Ir2O5 (iridium oxide) (C2/c) was studied in r2SCAN meta-GGA, where its theoretical band gap including spin-orbit coupling equals 0.00 eV.
A Sb vacancy (V(Sb)) in ordered In0.75Al0.25Sb (P-43m) (under the most favorable growth conditions for the defect) was studied in r2SCAN+rVV10 with HSE06 band edges (remark: further charges may be stable), where its formation energy for EF in the middle of the band gap equals 2.48 eV.
Within r2SCAN+rVV10, cinnabar (HgS) (P3221) is found to have a ΔE_hull of 0.0 meV per atom, a cohesive energy of 2.15 eV/atom, a volumetric mass density of 8.11 g/cm3 and a heat of formation with spin-orbit effects included of -0.249 eV/atom. As measured, it has a density of 8.19 g/cm³ (cinnabar) and a formation enthalpy of -0.302 eV/atom (α (cinnabar), 298 K). As measured, HgS (phase not stated) has a cohesive energy of 2.04 eV per atom (298 K).
The (110) surface of rock-salt LaTe (Fm-3m) (ending in LaTe over LaTe) was studied in r2SCAN+rVV10, where its electron work function equals 2.74 eV.
A neutral Cu vacancy (V(Cu)) in ZrNiCu intermetallic (Cmcm) (μ_Cu at the Cu-rich limit) was studied in r2SCAN meta-GGA, where its E_form equals 1.62 eV.
The (0001) surface of ScCuSi (P-62m) (ending in Cu3Si2 over Sc3Si and, on the other side, ending in Sc3Si over Cu3Si2) was studied in r2SCAN meta-GGA, where its average surface formation energy equals 2.12 J m-2 and its mean direction-averaged surface stress (tensile positive) equals 1.3 N/m.
Within r2SCAN with HSE06 band edges, S vacancy in Ga5As3S3 (Pmm2) (site 1b at 0 0.5 0.8) is found to have an E_ZPL (hole capture, initial charge -1) of 1.43 eV, an E_rel (h⁺ capture at q = -1) of 0.20 eV, an average phonon energy for hole capture in charge state -1 of 30 meV, a HR factor S, lower limit (h⁺ capture, charge state -1) of 6.6, a classical barrier for nonradiative hole capture in charge state -1 of 1.95 eV and an emission peak energy for radiative hole capture in charge state -1 of 1.24 eV.
Within r2SCAN+rVV10, the (103) surface of AuInSe2 (gold indium selenide) (I-42m) (Se-terminated, with In beneath) is found to have a Δz of surface Se (positive away from the slab center) of -0.06 Å.